formula, symmetry, theory, remark, result, measured
Mn3Te2Cl4, P21/c, r²SCAN+rVV10, -, shear modulus 14 GPa; Young's modulus (Y) 34 GPa, -
BaCoZnAs2, Imma, r2SCAN meta-GGA, -, mean atomic volume 22.2 Å³ per atom, -
Mn2Ni3Ga, Cmmm, r2SCAN meta-GGA, -, shear modulus 74 GPa; Young's modulus (Y) 193 GPa, -
BaRh2Ge2As4, P1, r2SCAN meta-GGA, -, calculated band gap 0.00 eV, -
MoCoPt2, Pmma, r2SCAN meta-GGA, -, formation enthalpy -0.22 eV/atom, -
NiCoMoS4, R3m, r²SCAN+rVV10, -, mean atomic volume 15.5 Å³ per atom, -
Zn4P2S, P42/nmc, r²SCAN+rVV10, -, shear modulus 41 GPa; Young's modulus (Y) 105 GPa, -
BaSnGe (0001) surface, P-3m1, r2SCAN meta-GGA, -, γ_surf 0.72 J/m², -
MgAl2O4 (magnesium aluminate), C2/m, DD-r²SCANH, -, excess of the smallest direct bandgap over the fundamental bandgap at the DD-r2SCANH level 0.07 eV, -
Au3HSe2O8, C2/m, HSE06 hybrid DFT, -, calculated lowest direct bandgap 2.84 eV, -
SrCa4Si2, I4/mmm, r2SCAN meta-GGA, the magnetic order is undecided, site magnetic moment (max.) 0.08 μ_B; μ_0M_s 0.01 T, -
TiNbSn2, P63/mmc, r2SCAN meta-GGA, -, mass density 7.83 g/cm³; decomposition energy ΔEd (compound minus competing phases) 288 meV per atom; cohesive energy 4.39 eV/atom; density of states at the Fermi level 0.82 per eV per atom, -
KFeSiO4, Cc, r²SCAN+U, -, calculated band gap 3.45 eV, -
AlPO4 (aluminum phosphate), Imma, DD-RSH-CAM, -, calculated band gap 9.35 eV, AlPO4 (phase not stated): optical gap = 8.1 eV
VZnC, P21/m, r2SCAN meta-GGA, -, magnetic moment 0.00 μB per atom, -
CoVWN4, P1, r2SCAN meta-GGA, -, formation enthalpy -0.35 eV/atom, -